monoclinic LiAgGeS3 (P21) by PBE => formation energy -0.6 eV/atom
orthorhombic titania (Pnma) by rSCAN => formation energy -3.3 eV/atom; vs experiment: TiO2 (phase not stated): formation enthalpy -3.246 eV/atom (298.15 K)
tetragonal CoNi3Al8 (P4/mmm) by PBE (remark: doubtful: it includes the strain energy of another functional's geometry) => formation energy -0.4 eV/atom
bismuth triselenide, 2D slab by SevenNet-l3i5 (machine-learned potential) => formation energy -0.4 eV/atom
cubic tetrairon nitride (P-43m) by PBEsol => formation energy 0.2 eV/atom; vs experiment: formation enthalpy -11.1 kJ/mol (cubic, 298 K)
akimotoite (MgSiO3) (R-3) by PBEsol => formation energy -2.8 eV/atom; vs experiment: formation enthalpy -1486.6 kJ/mol (ilmenite, 298.15 K)
rhombohedral AlGaZnO4 (R3m) by r²SCAN (remark: doubtful: it includes the strain energy of another functional's geometry) => formation energy -2.3 eV/atom
hexagonal titanium monocarbide (P-6m2) by MACE-MPA-0 (machine-learned potential) => formation energy -0.3 eV/atom; vs experiment: TiC (Fm-3m): formation enthalpy -44.1 kcal/mol (298 K, composition TiC0.996, corrected with newer TiO2 formation heat, combustion calorimetry)
AlBN2 (Cm) by MACE-MPA-0 (machine-learned potential) (remark: doubtful: it includes the strain energy of another functional's geometry) => formation energy -0.4 eV/atom
trigonal Hg6S5Se (P3m1) by PET-MAD-S 1.6 (machine-learned potential) => formation energy -0.2 eV/atom
Fe3Ni2Co3Ga2 (P4mm) by RPBE (remark: doubtful: it includes the strain energy of another functional's geometry) => formation energy -0.1 eV/atom
CaPbTi2O6 (P4/mmm) by SevenNet-0+D3(BJ) (machine-learned potential) => formation energy -2.8 eV/atom
rhombohedral LiAgCl2 (R-3m) by PBEsol => formation energy -1.1 eV/atom
trigonal Ge2SbBiS5 (P3m1) by r2SCAN+rVV10 => formation energy -0.3 eV/atom
orthorhombic CoFeF4 (Cmmm) by LAK (remark: doubtful: it includes the strain energy of another functional's geometry) => formation energy -2.6 eV/atom
orthorhombic copper(II) oxide (Cmce) by LDA (remark: doubtful: it includes the strain energy of another functional's geometry) => formation energy -0.6 eV/atom; vs experiment: CuO (C2/c): formation enthalpy -157 kJ/mol (298 K)
gallium(III) nitride, 2D slab by PW91 => formation energy 0.0 eV/atom
orthorhombic TiNbCu4Al2 (Pmm2) by PET-OMat-S (machine-learned potential) => formation energy -0.1 eV/atom
tetragonal Sr2HfSnO6 (P4/mmm) by PBEsol => formation energy -2.8 eV/atom
cubic germanium monosulfide (F-43m) by PET-MAD-S 1.6 (machine-learned potential) (remark: doubtful: it includes the strain energy of another functional's geometry) => formation energy 0.1 eV/atom; vs experiment: GeS (Pnma): formation enthalpy -69 kJ/mol, or -0.358 eV/atom (298 K)
tetragonal PbHfSb2S2 (P4mm) by r²SCAN => formation energy -0.6 eV/atom
orthorhombic Dy3Co2Si3 (Cmcm) by PBE => formation energy -0.7 eV/atom
monoclinic In3As2Sb (Cm), Cm order with 50% unlike pairs by PET-OMAD-S (machine-learned potential) => formation energy -0.1 eV/atom
orthorhombic aluminium niobate (Cmmm) by SevenNet-l3i5 (machine-learned potential) => formation energy -2.7 eV/atom
monoclinic H2CdGeO4 (Pm) by LDA => formation energy -1.6 eV/atom
monoclinic BeHgZnTe3 (Cm) by r²SCAN => formation energy -0.4 eV/atom
tetragonal RuCo2MnNi4 (P-4m2) by PBEsol => formation energy 0.1 eV/atom
rhombohedral tungsten disulphide by rev-vdW-DF2 => formation energy -1.0 eV/atom; vs experiment: WS2 (C7, P63/mmc): formation enthalpy -259.4 kJ/mol (298.15 K)
orthorhombic MgZn2O3 (Imm2) by PW91 (remark: doubtful: it includes the strain energy of another functional's geometry) => formation energy -2.0 eV/atom
tetragonal Pd3Bi2AlBr2 (I-4m2) by PBE+D3(BJ) => formation energy -0.5 eV/atom
trigonal Rb3CrV2O8 (P-3m1) by PBE+U => formation energy -2.4 eV/atom
Sr3Ti2PbO9 (P4/mmm) by PBE => formation energy -2.6 eV/atom